{"compound": "amorphous SiO2 with 4.1 OH groups/nm²", "system": "C atom (in C3H9O3Si; bonded to 3 H and O; one of 3 alike) of the adsorbed product of the step O-H* + SiPh(OMe)3 → O-Si(OMe)3* + C6H6, at a coverage of 0.69/nm²", "method": "PBEsol ΔSCF on r2SCAN+rVV10 geometries", "remark": "not checked against measurements; one small patch, and a learned potential made the glass; the surface is metastable, as it has a lower form; the product may have lower forms", "core-level C 1s binding-energy shift (relative to C bonded to 3 H and O in gaseous SiPh(OMe)3) [eV]": 0.00}